crystal & case & functional & remark & result \\
\hline
N on O's site in amorphous Ga-Zn oxide (Ga:Zn = 1:5) & at an O site originally bonded to Ga at 1.80 Å, Zn at 1.89 Å, Zn at 1.98 Å, Fermi level at the conduction band minimum, against ½N2 and ½O2 & HISS & a learned potential made the glass; not checked against measurements, and a related check on crystals missed; a single hole may be bound too weakly; one site in one model & defect formation energy, q = 0 4.54 eV \\
CH$_{2}$CNCH$_{2}$ adsorbate on RuAl(100), Al-terminated & - & rev-vdW-DF2 & this method missed its lab check & formation energy w.r.t. CH$_{4}$(g) + NH$_{3}$(g) + H$_{2}$(g) 3.02 eV \\
SiBrCl$_{2}$ adsorbed on the Si-terminated C54 TiSi$_{2}$(111) surface & - & rev-vdW-DF2 & this method missed its lab check & E$_{f}$ (vs. HCl(g), SiH$_{4}$(g), HBr(g), H$_{2}$(g)) -3.30 eV \\
Mo(OH)Cl$_{4}$/t-MoSi$_{2}$(112) (Si-terminated) & - & rev-vdW-DF2 & this method missed its lab check & energy of formation from Mo(s), HCl(g), H$_{2}$O(g) and H$_{2}$(g) -4.25 eV \\